Q: What does HSE03 give for a sheet of Cr4S3OBr4?
A: The maximum local spin moment is 3.102 μB.

Q: What does HSE06@PBE give for a sheet of SnSe2 (-1.2% in-plane biaxial strain)?
A: The calculated direct band gap is 1.744 eV.

Q: What does PBE give for ordered W0.5Mo0.5O3 (space group No. 11) (-1.5% uniaxial deformation along [001])?
A: The longest center-to-vertex distance in the O coordination polyhedron is 1.912 Å and the mean transverse strain ε_trans is 0.389 %.

Q: What does MACE-MPA-0 (machine-learned potential) give for Ga2AlNAs2 (space group No. 6)?
A: The lowest Γ-point phonon frequency excluding acoustic modes (imaginary reported as negative) is 60.56 1/cm.

Q: What does rVV10 give for brucite H2MgO2?
A: The mass density is 2.366 g/cm3, the mean nearest-neighbor separation is 1.199 Å, the unit-cell parameter a is 3.178 Å, the cell parameter along the c axis is 4.680 Å and the mean bond length between the Mg site and its 6 nearest neighbours is 2.110 Å.
Experimentally, it has a density of 2.39 g/cm³ (brucite, given as specific gravity) and a = 3.13, c = 4.74 Å (brucite).

Task: estimate the PBEsol result for Hf2MnCo (space group P4/mmm) (P4/mmm order with 67% unlike pairs).
Answer: average volume per atom 15 A^3/atom

Task: estimate the PBE result for Ti2PtNiSi4 (space group Pm) (-0.5% biaxial strain in the (010) plane).
Answer: longest center-to-vertex distance in the Si coordination polyhedron 2.983 Å and strain perpendicular to the (010) plane 0.819 %

Q: What does PBE give for La2Ag4PbGa (space group No. 166)?
A: The N(E) within ~0.2 eV of EF is 0.291 states/eV per atom.